When Pt2SnO6 [C2/m] is calculated with r²SCAN+rVV10 and r²SCAN, the frequency ω of the strongest infrared-active mode is 535 1/cm, the maximum IR mode intensity is 1812 km/mol, the total integrated IR intensity is 4633 km/mol and the highest polar LO phonon frequency is 644 1/cm.
We ran r2SCAN on KGaH₂ [No. 63] and found that its frequency ω of the strongest infrared-active mode is 1540 1/cm, its maximum IR mode intensity is 1562 km/mol, its total integrated IR intensity is 4144 km/mol and its highest polar LO phonon frequency is 1653 1/cm.
We ran r²SCAN+rVV10 and r²SCAN on WMoS₄ [No. 35] and found that its frequency ω of the strongest infrared-active mode is 380 1/cm, its maximum IR mode intensity is 20.8 km/mol, its total integrated IR intensity is 57.4 km/mol and its highest polar LO phonon frequency is 459 1/cm.
We ran r2SCAN on BGO (Bi₄Ge₃O₁₂) and found that its frequency ω of the strongest infrared-active mode is 727 1/cm, its maximum IR mode intensity is 5245 km/mol, its total integrated IR intensity is 16997 km/mol and its highest polar LO phonon frequency is 812 1/cm.
When LiFeMoO4Cl [P21/m] is calculated with r²SCAN+U and HSE06, the frequency ω of the strongest infrared-active mode is 809 1/cm, the maximum IR mode intensity is 1566 km/mol, the total integrated IR intensity is 5075 km/mol and the highest polar LO phonon frequency is 983 1/cm.
We ran r2SCAN on BaSiTeO₆ [No. 149] and found that its frequency ω of the strongest infrared-active mode is 559 1/cm, its maximum IR mode intensity is 2987 km/mol, its total integrated IR intensity is 6083 km/mol and its highest polar LO phonon frequency is 815 1/cm.
When YAgOSe [No. 129] is calculated with r2SCAN, the frequency ω of the strongest infrared-active mode is 356 1/cm, the maximum IR mode intensity is 1439 km/mol, the total integrated IR intensity is 2723 km/mol and the highest polar LO phonon frequency is 562 1/cm.
We ran r²SCAN+rVV10 and r²SCAN on Ba₃In₂P₄ [No. 15] and found that its frequency ω of the strongest infrared-active mode is 226 1/cm, its maximum IR mode intensity is 1208 km/mol, its total integrated IR intensity is 4788 km/mol and its highest polar LO phonon frequency is 331 1/cm.